Simulation summary

- Sc$_2$TeO$_6$ (P4$_2$/mnm), interstitial tellurium, in the growth environment that most promotes this defect: r2SCAN with HSE06 band edges (remark: further charges may be stable) E$_{form}$ (E$_F$ at midgap) 5.95 eV